With r²SCAN, we obtain for cesium indium chloride (CsInCl$_{3}$) (R$\bar{3}$, No. 148) a ΔE$_{f}$ of -1.7 eV/atom. With LDA, we obtain for CdMg2ZnS4 (P3m1) a ΔE$_{f}$ of -1.1 eV/atom. Calculations on tungsten aluminum oxide (WAlO$_{4}$) (C2/m, No. 12) with GGA-PBEsol yield a ΔE$_{f}$ of -2.4 eV/atom. With PET-OMAD-S+D3(BJ) (machine-learned potential), we obtain for In$_{3}$Ga$_{2}$P$_{4}$As (I$\bar{4}$m2, No. 119) a ΔE$_{f}$ of -0.2 eV/atom.